formula & system & functional & result \\
\hline
hydroxylated (0001) surface of α-quartz SiO$_{2}$ with 9.7 geminal silanol groups nm⁻² & etch step (*O)2SiF(OH) + HF(g) + H2O(g) → (*O)SiF2(OH) + *OH + H2O(g) (HF breaking the Si-O back bond, with H2O as the proton's relay), A = 1.44 nm² per surface cell & r2SCAN+rVV10 & ΔZPE for co-adsorbing both reactant molecules prior to reaction 0.18 eV; zero-point correction to ΔE$_{r}$, non-interacting reactants to non-interacting products 0.10 eV \\
Si(111), with one H on each top Si atom & etch step (*Si)GeH3 + HF(g) + H2O(g) → *SiH + GeH3F(g) + H2O(g) (HF breaking the last Ge-Si back bond, with H2O as the proton's relay), 1.15 nm² cell & r2SCAN+rVV10 & ΔZPE for co-adsorption of both molecules prior to reaction 0.13 eV; ZPVE term in ΔE$_{r}$ (sep. reactants → sep. products) 0.01 eV \\